Simulation summary

## Mn6Pt5Ni (space group Pmmm)
PET-OMat-S (machine-learned potential) results
shear modulus (Hill average): 62.73 GPa
Young's modulus (Hill average): 163.5 GPa

## SnSi3 (space group P-4m2)
PET-OMAD-S (machine-learned potential) results
shear modulus (Hill average): 35.39 GPa
Young's modulus (Hill average): 91.07 GPa
elastic constant C11: 126.7 GPa
elastic constant C12: 34.52 GPa
elastic constant C13: 53.40 GPa
elastic constant C33: 104.8 GPa

## InGa2Bi3 (space group P3m1)
PET-MAD-S 1.6 (machine-learned potential) results
shear modulus (Hill average): 21.89 GPa
Young's modulus (Hill average): 55.28 GPa
elastic constant C11: 72.12 GPa
elastic constant C12: 24.09 GPa
elastic constant C13: 19.87 GPa
elastic constant C33: 77.92 GPa

## LiNd2AgSb4 (space group P-4m2)
PET-OMat-S (machine-learned potential) results
shear modulus (Hill average): 30.69 GPa
Young's modulus (Hill average): 77.92 GPa
elastic constant C11: 102.6 GPa
elastic constant C12: 47.27 GPa
elastic constant C13: 38.42 GPa
elastic constant C33: 67.93 GPa

## TiPtSi4 (space group R-3m)
PET-OMat-S (machine-learned potential) results
shear modulus (Hill average): 48.49 GPa
Young's modulus (Hill average): 128.3 GPa
elastic constant C11: 164.3 GPa
elastic constant C12: 94.92 GPa
elastic constant C13: 84.09 GPa
elastic constant C33: 247.7 GPa

## ScBa2TaO6 (space group P4/mmm)
SevenNet-0 (machine-learned potential) results
shear modulus (Hill average): 85.81 GPa
Young's modulus (Hill average): 214.1 GPa
Poisson's ratio (Hill average): 0.248
longitudinal speed of sound in a polycrystal: 6.104 km/s
transverse speed of sound in a polycrystal: 3.535 km/s
elastic Debye temperature: 479.9 K

## Li6CSe (space group P-6m2)
MACE-MPA-0 (machine-learned potential) results
shear modulus (Hill average): 18.43 GPa
Young's modulus (Hill average): 48.12 GPa
elastic constant C11: 69.10 GPa
elastic constant C12: 48.60 GPa
elastic constant C13: 7.85 GPa
elastic constant C33: 105.2 GPa

## K2CdZnBi2 (space group P-6m2)
WC results
remark: doubtful
shear modulus (Hill average): 14.30 GPa
Young's modulus (Hill average): 35.35 GPa
elastic constant C11: 72.16 GPa
elastic constant C12: 30.41 GPa
elastic constant C13: 8.31 GPa
elastic constant C33: 17.97 GPa